Calculations on adsorbed NO on a bare α-Al₂O₃ (0001) surface (non-dissociative adsorption, θ = 0.73 nm⁻²) with RPBE-D3//r2SCAN+rVV10 (remark: not checked against measurements) yield an adsorption energy (negative if bound) of -0.55 eV.
Calculations on Mo(NtBu)2(NMe2)2 adsorbed on Si(100)-(2×1), with one Cl on each dimer atom (non-dissociative adsorption, θ = 0.42 nm⁻²) with r2SCAN+rVV10 (remark: not checked against measurements; the gap nearly closes, so it's sensitive to the cell and method) yield an adsorption energy (negative if bound) of -0.61 eV.
Calculations on tBuNH2 adsorbed on α-quartz SiO2(0001) with 9.7 geminal silanols per nm² (coverage 0.70 per nm², intact) with RPBE-D3//r2SCAN+rVV10 (remark: the same calculation in r2SCAN+rVV10 missed its lab check) yield an adsorption energy (negative if bound) of -0.74 eV.
With rev-vdW-DF2//r2SCAN+rVV10, we obtain for CF₂ adsorbate on a bare m-HfO₂(1̄11) slab (non-dissociative adsorption, θ = 0.76 nm⁻²) (remark: not checked against measurements; at best metastable, as a reacted form is lower in r2SCAN+rVV10) an adsorption energy (negative if bound) of -1.75 eV.
With HSE06-D3//r2SCAN+rVV10, we obtain for Si₂H₆ adsorption on Ge(100)-2×1 with a single Cl on each atom of every dimer (non-dissociative adsorption, θ = 0.78 nm⁻²) (remark: not checked against measurements; at best metastable, as a reacted form is lower in r2SCAN+rVV10) an adsorption energy (negative if bound) of -0.30 eV.
With RPBE-D3//r2SCAN+rVV10, we obtain for AlMe2Cl adsorbed on fluorinated rutile TiO2(110), with 5.2 terminal F and 5.2 bridging F per nm² (non-dissociative adsorption, θ = 0.87 nm⁻²) (remark: not checked against measurements; its spin isn't that in which it was relaxed; the program warned about an electronic state; the gap nearly closes, so it's sensitive to the cell and method; depends on the slab's thickness; counts from the monomer, though the vapour can be largely dimers; the surface is metastable, as it has a lower form; at best metastable, as a reacted form is lower in r2SCAN+rVV10) an adsorption energy (negative if bound) of -1.05 eV.
Calculations on C₂H₂_ads on molybdenum (110) with RPBE//rev-vdW-DF2 (remark: the same calculation in rev-vdW-DF2 missed its lab check) yield an adsorption energy E_ads (negative = bound) of -3.41 eV and an E_form using CH₄ gas and H₂ gas as references of 1.12 eV.
Calculations on MoCl5 adsorbed on bare cubic TaN(100), distorted (coverage 0.65 per nm², intact) with r2SCAN+rVV10 (remark: this method missed its lab check; the thin slab distorts; the surface is metastable, as it has a lower form) yield an adsorption energy (negative if bound) of -7.94 eV.
Calculations on O₂ on F-terminated monoclinic ZrO₂(1̄11), 18.0 F per nm² (non-dissociative adsorption, θ = 0.75 nm⁻²) with ωB97M-V//r2SCAN+rVV10 (remark: not checked against measurements; the surface is metastable, as it has a lower form) yield an adsorption energy (negative if bound) of -0.17 eV.
Calculations on Ru(CH2CHCHCH2)(PhEt) adsorbed on Ru(0001) precovered with 7.5 NH per nm² (1.59 nm² cell, PhEt: ethylbenzene) with RPBE//rev-vdW-DF2 (remark: the same calculation in rev-vdW-DF2 missed its lab check on clean surfaces) yield an adsorption energy E_ads (negative = bound) of 2.44 eV and an adsorption energy penalty vs. the clean surface (positive = weaker binding) of 2.85 eV.
With RPBE-D3//r2SCAN+rVV10, we obtain for Si₂H₆/β-Si₃N₄(0001) with 6.0 F nm⁻² and 6.0 NH nm⁻² (non-dissociative adsorption, θ = 0.67 nm⁻²) (remark: not checked against measurements) an adsorption energy (negative if bound) of -0.34 eV.
Calculations on the SiCl₃N(CH₃)₂ adsorbate on the Si termination of hexagonal MoSi₂(101̄1) with optB88-vdW//rev-vdW-DF2 (remark: the same calculation in rev-vdW-DF2 missed its lab check) yield an adsorption energy E_ads (negative = bound) of -0.80 eV and a ΔE_form against gas-phase CH₄, NH₃, SiH₄, HCl and H₂ of -2.02 eV.